Compound	Case	Functional	Remark	Ge 3d5/2 binding energy (referenced to the vacuum level of the adsorbate-free surface, calibrated to one measured line) [eV]	Ge 3d5/2 chemical shift referenced to the substrate's own Ge 3d5/2 line [eV]
p(2×2) asymmetric-dimer reconstruction of clean Ge(100)	surface Ge atom (bonded to 3 Ge, and to I of the adsorbate; 0.6 Å below the adsorbate-free surface's top heavy atom; one of 3 alike) beside intact adsorbed HfI4, adsorption density 0.78 nm⁻²	PBEsol ΔSCF on r2SCAN+rVV10 geometries	its lab check passed, but had no case like this; a 3p hole stands in for the 3d one	34.01	0.19